{"formula": "strontium iron arsenide", "sg": "I4/mmm", "xc": "PBE", "remark": "doubtful", "DOS within ~0.2 eV of EF [states/eV per atom]": 0.663}
{"formula": "As2 In3 P1", "sg": "Imm2", "xc": "GFN1-xTB (tight binding)", "shear sound speed (polycrystalline) [km/s]": 1.809, "Debye characteristic temperature from elastic data [K]": 200.9}
{"formula": "Nb1 S2 Se2 W1", "sg": "P3m1", "case": "Mo_W defect, sublattice concentration 1/4", "xc": "rev-vdW-DF2", "a [Å]": 3.310, "c [Å]": 12.56, "average distance from the dopant site to its 6 nearest neighbors [Å]": 2.496, "relative change in volume per atom [%]": -0.028}
{"formula": "Al4 Ga1", "sg": "P-1", "xc": "PBEsol", "DOS within ~0.4 eV of EF [states/eV per atom]": 0.387}